Ni2AuCu (I-4m2), V_Au^{0} defect, vs. pure elements, 32 atoms/cell by SevenNet-0 (machine-learned potential) => formation enthalpy 1.31 eV
Sc4InGeC2 (P-6m2), V_Ge^{0} defect, vs. pure elements, 32 atoms/cell by DFT (PBEsol) (remark: doubtful) => formation enthalpy 1.57 eV
Y3IrNi2Al3 (P31m), Al_i^{0} defect, vs. pure elements, 27 atoms/cell by HSE06 hybrid DFT (remark: doubtful: it includes the strain energy of another functional's geometry) => formation enthalpy 0.56 eV
Pd2AuSn4 (R-3m), V_Sn^{0} defect (6-fold site), vs. pure elements, 28 atoms/cell by PET-MAD-S 1.6 (machine-learned potential) => formation enthalpy 1.36 eV
MgZr2Sn (I4/mmm), Zr_Mg^{0} defect, vs. pure elements, 36 atoms/cell by HSE06 hybrid DFT (remark: doubtful: it includes the strain energy of another functional's geometry) => formation enthalpy -0.08 eV
Ti2Ir2In (P4/mbm), In_Ti^{0} defect, vs. pure elements, 30 atoms/cell by r2SCAN+SOC (remark: doubtful: it includes the strain energy of another functional's geometry) => formation enthalpy 1.84 eV
TaIr7 (Fm-3m), neutral C interstitial, 32-atom cell, Ta-rich by DFT (PBEsol) (remark: doubtful) => formation enthalpy 2.01 eV
ordered Hf0.25Ti0.75O2 (Cm), V_Ti^{0} defect (site 2 of 3), vs. pure elements, 36 atoms/cell by r2SCAN+rVV10 => formation enthalpy 16.68 eV
YCu6Ge2 (P4/mmm), V_Cu^{0} defect (14-fold site), vs. pure elements, 36 atoms/cell by PET-MAD-S 1.6 (machine-learned potential) => formation enthalpy 0.92 eV
LaFeSi2 (P2_1/m), B_i^{0} defect, vs. pure elements, 32 atoms/cell by HSE06 hybrid DFT (remark: doubtful: it includes the strain energy of another functional's geometry) => formation enthalpy 1.62 eV
GaBAsSb (Pmm2), neutral Ga-on-Sb antisite, 32-atom cell, from the pure elements by r2SCAN meta-GGA => formation enthalpy -0.16 eV
Al3NP2 (P-4m2), P_Al^{0} defect (site 2 of 3), vs. pure elements, 48 atoms/cell by r2SCAN+D4 (remark: doubtful: it includes the strain energy of another functional's geometry) => formation enthalpy 2.98 eV
Sn4Sb3Te (Cmmm), Sb_i^{0} defect, vs. pure elements, 32 atoms/cell by DFT (PBEsol) => formation enthalpy 1.79 eV
GeCr2VSe6 (R3), H_i^{0} defect, vs. pure elements, 40 atoms/cell by MACE-MPA-0 (machine-learned potential) => formation enthalpy 0.70 eV
Sr2Rh5Ge4 (Fmmm), neutral Ge vacancy, 33-atom cell, from the pure elements by r2SCAN meta-GGA => formation enthalpy 2.50 eV
MgY3N (Pm-3m), V_Mg^{0} defect, vs. pure elements, 40 atoms/cell by r2SCAN-L (remark: doubtful: it includes the strain energy of another functional's geometry) => formation enthalpy 2.39 eV
LaAg6Al6 (C2/m), V_Al^{0} defect (site 2 of 2), vs. pure elements, 26 atoms/cell by r2SCAN meta-GGA => formation enthalpy 0.76 eV
CaNi2In2 (I4/mmm), neutral Ca-on-In antisite, 25-atom cell, from the pure elements by TM (remark: doubtful: it includes the strain energy of another functional's geometry) => formation enthalpy 0.72 eV
MoO3 (P1), neutral Mo vacancy (site 1 of 4), 32-atom cell, Mo-rich by PET-OMAD-S (machine-learned potential) => formation enthalpy 10.31 eV
In3Ga3P2As4 (P3m1), P_Ga^{0} defect (site 3 of 3), vs. pure elements, 48 atoms/cell by PET-OMat-S (machine-learned potential) => formation enthalpy 1.90 eV
TaPt6Al (P4/mmm), Al_Pt^{0} defect (next to 8 Pt and 4 Ta), vs. pure elements, 32 atoms/cell by HSE06 hybrid DFT (remark: doubtful: it includes the strain energy of another functional's geometry) => formation enthalpy 0.66 eV
Ba2AuIn3Al4 (P-4m2), In_Al^{0} defect (site 2 of 3), vs. pure elements, 30 atoms/cell by HSE06 hybrid DFT (remark: doubtful: it includes the strain energy of another functional's geometry) => formation enthalpy -0.22 eV
vanadium digermanide (VGe2) (I4/mmm), O_i^{0} defect, vanadium-rich, 27 atoms/cell by DFT (PBEsol) => formation enthalpy 1.83 eV
Ti2TaMo2 (R-3m), neutral Mo-on-Ta antisite, 35-atom cell, from the pure elements by r2SCAN+rVV10 => formation enthalpy 0.21 eV
RuAgO3 (Pmmm), H_i^{0} defect, vs. pure elements, 30 atoms/cell by r2SCAN meta-GGA => formation enthalpy -0.21 eV
Ti5Co6Cu (C2/m), neutral Co vacancy (13-fold site), 24-atom cell, from the pure elements by HSE06 hybrid DFT (remark: doubtful: it includes the strain energy of another functional's geometry) => formation enthalpy 0.26 eV
Pd2Te3 (R-3m), Te_Pd^{0} defect, tellurium-rich, 35 atoms/cell by HSE06 hybrid DFT (remark: doubtful: it includes the strain energy of another functional's geometry) => formation enthalpy -0.08 eV
zirconium monogermanide (ZrGe) (Cmcm), C_i^{0} defect, zirconium-rich, 24 atoms/cell by HSE06 hybrid DFT (remark: doubtful: it includes the strain energy of another functional's geometry) => formation enthalpy 2.05 eV
TaNb2MoCo12 (I4mm), Ta_Co^{0} defect (site 1 of 4), vs. pure elements, 32 atoms/cell by r2SCAN+rVV10 => formation enthalpy 1.12 eV
Al3B3P4As2 (P3m1), As_B^{0} defect (next to 3 As and 1 P), vs. pure elements, 48 atoms/cell by DFT (PBEsol) (remark: doubtful) => formation enthalpy 1.70 eV
TaNb7N5 (Amm2), V_Nb^{0} defect (site 1 of 4), vs. pure elements, 26 atoms/cell by HSE06 hybrid DFT (remark: doubtful: it includes the strain energy of another functional's geometry) => formation enthalpy 2.82 eV
ScCu2O4 (I4_1/a), V_Sc^{0} defect, vs. pure elements, 28 atoms/cell by MACE-MPA-0 (machine-learned potential) => formation enthalpy 10.37 eV